{"formula": "M-phase (P21/c) ZrO2 (001) film with 6 layers of metal ions and vacuum on both sides", "case": "2×1 cell, bare, 1 Ba_Zr + 1 V_O per 54 Å² cell, dopants in the second cation layer", "xc": "r²SCAN+rVV10", "remark": "not checked against measurements; includes a lasting rearrangement of the host", "solution energy (taking up rock-salt BaO and giving off monoclinic ZrO2) [eV per Ba]": 0.604, "change on doping in the vacuum-level step (face near the dopants minus far face) [eV]": -0.51}
{"formula": "isolated slab with 6 metal-atom layers built from bulk P42/nmc Hf0.5Zr0.5O2 in the (101) orientation", "case": "indexed on a 3.6 × 3.6 × 5.2 Å cell, Hf and Zr in alternate planes, bare, 1 Ba for Hf and 1 O vacancy per 45 Å² cell, dopants in the second cation layer", "xc": "PBEsol on r²SCAN+rVV10 geometries", "remark": "not checked against measurements; the doped film is only metastable", "solution energy (taking up rock-salt BaO and giving off monoclinic HfO2) [eV per Ba]": -0.142, "change on doping in the vacuum-level step (face near the dopants minus far face) [eV]": -0.61}
{"formula": "free-standing rock-salt (Fm-3m) MgO(100) slab with 7 cation layers", "case": "1 Ba_Mg in a bare 3×3 cell of 79 Å², dopants in the innermost layers", "xc": "one-shot HSE06 on r²SCAN+rVV10 orbitals and geometries", "remark": "not checked against measurements", "solution energy (taking up rock-salt BaO and giving off rock-salt MgO) [eV per Ba]": 5.483}